Simulation summary

| crystal | symmetry | system | method | formation energy [eV per atom] |
|---|---|---|---|---|
| SrLaCoSbO6 | R3 | - | r²SCAN+U | -2.56 |
| Pt2GaB2 | P2_1 | - | r²SCAN | -0.28 |
| YV5Co3 | R-3m | - | r²SCAN | 0.12 |
| Zr4W2Re7 | R-3m | - | r²SCAN | -0.30 |
| Zn3Sc2N4 | P6_3/mmc | - | r²SCAN | -0.98 |
| Li7SbS2 | Imm2 | - | r²SCAN+rVV10 | -1.10 |
| Au7Sn2 | C2/c | NM calculation | r²SCAN | 0.00 |
| ReRu2Ir5 | P4/mmm | - | r²SCAN | -0.07 |
| IrI2Br2 | I4_122 | - | r²SCAN+rVV10 | -0.21 |
| Mg4Mn3Ga3 | P6_3/mmc | - | r²SCAN | -0.17 |
| Zn4As2Se | P-4 | - | r²SCAN+rVV10 | -0.36 |
| CoGeMoSe6 | Pnma | - | r²SCAN+rVV10 | -0.39 |
| Mn2Zn | I4/mmm | - | r²SCAN | -0.09 |
| CuSc2Te2F4 | I4_1/amd | - | r²SCAN+rVV10 | -2.77 |
| Fe2NbN2 | P-3 | - | r²SCAN+rVV10 | -0.35 |
| In2SnO2 | Cmcm | - | r²SCAN+rVV10 | -1.12 |
| GaTaO2 | Cmcm | - | r²SCAN | -2.08 |
| InGaO | P2_1/c | - | r²SCAN | -1.17 |
| Ba(BF4)F | P2_1 | - | r²SCAN | -3.65 |
| AlMo4N5 | Pm | - | r²SCAN | -0.69 |
| Ta2NiO4Se2 | C2/c | - | r²SCAN | -2.09 |
| Cu3SiO5 | Cmmm | - | r²SCAN | -1.44 |
| CuMgMnPtSe4 | P4/nmm | - | r²SCAN+rVV10 | -0.62 |
| Li2CrNbV2O8 | C2/c | - | r²SCAN+U | -2.59 |